First-principles data

According to DFT-r2SCAN, monoclinic CsIr(SO4)2 in C2/m has an electron density-of-states effective mass of 7.1 mₑ, a CB effective density of states at 300 K of 4.7e+20 cm⁻³, a spacing of the two lowest CBs of 0.48 eV, a hole effective mass mh* of 2.9 mₑ, a mh* (DOS) of 8.9 mₑ and an effective density of states in the valence band at 300 K of 6.6e+20 cm⁻³.

According to DFT-r2SCAN, rhombohedral AgReF6 in R-3 has an elastic modulus c15 of 4.5 GPa.

According to DFT-r2SCAN, orthorhombic Pd2AgAs in Cmcm has an unscreened plasma frequency of 4.23 eV, a Fermi-surface rms average of vF of 5.68 ×10⁵ m/s, a ρ0λ product of 17.2 ×10⁻¹⁶ Ω m², a lowest plasma frequency ωp of 3.78 eV, a largest principal value of ωp of 4.64 eV and a product of resistivity and electron mean free path along the most favourable axis of 15.9 ×10⁻¹⁶ Ω m².

According to r2SCAN+rVV10 shifted to the HSE06 gap, monoclinic Sr3Th2ZrP6 in C2/m has a refractive index along c* at a wavelength of 589 nm of 3.13, a nb(589 nm) of 3.92 and a real part of the refractive index for E ∥ a at 589 nm of 4.01.

According to DFT-r2SCAN, rhombohedral Sc2CBi in R-3m (remark: metallic, and in good metals electrons carry most of the heat) has a B/G of 1.91, a P-wave velocity VP of 4.89 km s⁻¹, a shear-wave speed cs of 2.71 km s⁻¹, a Debye velocity of 3.02 km s⁻¹, a TD of 338 K and an amorphous limit of the lattice thermal conductivity of 0.81 W m⁻¹ K⁻¹.

At the DFT-r2SCAN level, Ag4SF3 in P2/c shows a Fermi-level density of states of 0.45 per eV per atom.

According to r2SCAN+rVV10, monoclinic Cs2IrCl4F2 in C2/m has a magnetic moment per atom of 0.0 μ_B/atom.

At the DFT-r2SCAN level, hexagonal HfAuZn in P6_3/mmc shows a cell volume per atom of 18 A^3/atom.